PET-MAD-S 1.6 (machine-learned potential) run on C15 NaPt2 [Fd-3m] finished: energy of formation = -0.43 eV per atom
r²SCAN-L run on tetragonal BaGa2 [I41/amd] finished: energy of formation = -0.49 eV per atom